ordered Sn0.5Ge0.5S0.25Se0.75 [Pm]; rev-vdW-DF2; conduction-band effective mass: 0.24 m_e